DFT results

Sr2Rh3PtBi4 intermetallic (space group P-4m2, tetragonal) was studied in r²SCAN+rVV10, where its reflectivity for light of wavelength 450 nm equals 34 %, its reflectivity for light of wavelength 550 nm equals 46 %, its reflectivity for light of wavelength 633 nm equals 49 % and its reflectivity for light of wavelength 650 nm equals 49 %.

ScCoSn3 intermetallic (space group Cmmm, orthorhombic) was studied in r2SCAN meta-GGA, where its reflectivity for light of wavelength 450 nm equals 52 %, its reflectivity for light of wavelength 550 nm equals 50 %, its reflectivity for light of wavelength 633 nm equals 53 % and its reflectivity for light of wavelength 650 nm equals 53 %.

Hf3Zn4Al2 intermetallic (space group C2/m, monoclinic) was studied in r2SCAN meta-GGA, where its reflectivity for light of wavelength 450 nm equals 43 %, its reflectivity for light of wavelength 550 nm equals 47 %, its reflectivity for light of wavelength 633 nm equals 50 % and its reflectivity for light of wavelength 650 nm equals 50 %.

La3IrPd intermetallic (space group C2/m, monoclinic) was studied in r2SCAN meta-GGA, where its reflectivity for light of wavelength 450 nm equals 39 %, its reflectivity for light of wavelength 550 nm equals 42 %, its reflectivity for light of wavelength 633 nm equals 48 % and its reflectivity for light of wavelength 650 nm equals 49 %.